Computed values

Formula	Space group	Functional	Result
Mg$_{2}$MnHfO$_{6}$	#146	r²SCAN+U	absolute local spin moment on Mn including SOC 2.64 Bohr magnetons; spin contribution to the total magnetic moment with SOC 3.00 μB per formula unit
Fe$_{5}$IrSi$_{2}$	#115	DFT (r2SCAN)	absolute local spin moment on Ir including SOC 0.18 Bohr magnetons; spin contribution to the total magnetic moment with SOC 11.67 μB per formula unit
FePt$_{6}$Zn	#123	DFT (r2SCAN)	absolute local spin moment on Fe including SOC 3.53 Bohr magnetons; spin contribution to the total magnetic moment with SOC 4.52 μB per formula unit
CsKMnI$_{4}$	#11	r²SCAN+U+rVV10	absolute local spin moment on Mn including SOC 4.49 Bohr magnetons
UGeH	Cmcm	DFT (r2SCAN)	absolute local spin moment on U including SOC 1.95 Bohr magnetons; spin contribution to the total magnetic moment with SOC 2.78 μB per formula unit
Gd$_{3}$Mg$_{2}$Au$_{3}$In	#38	DFT (r2SCAN)	absolute local spin moment on Gd including SOC 7.15 Bohr magnetons
Rb$_{3}$PaU$_{2}$As$_{6}$	#12	r²SCAN+rVV10	absolute local spin moment on U including SOC 1.48 Bohr magnetons
RbLiPuCl$_{6}$	#163	r²SCAN+U	absolute local spin moment on Pu including SOC 3.68 Bohr magnetons; spin contribution to the total magnetic moment with SOC 3.86 μB per formula unit
Hg$_{2}$PdNpO$_{6}$	#12	r²SCAN+U	absolute local spin moment on Np including SOC 0.93 Bohr magnetons
NaBiPaS$_{4}$	#74	r²SCAN+rVV10	absolute local spin moment on Pa including SOC 0.83 Bohr magnetons
NaEuPd$_{2}$Sn$_{4}$	#38	DFT (r2SCAN)	absolute local spin moment on Eu including SOC 6.77 Bohr magnetons; spin contribution to the total magnetic moment with SOC 6.94 μB per formula unit
Li5PuO6	C2/m	DFT (r2SCAN)	absolute local spin moment on Pu including SOC 1.05 Bohr magnetons; spin contribution to the total magnetic moment with SOC 0.97 μB per formula unit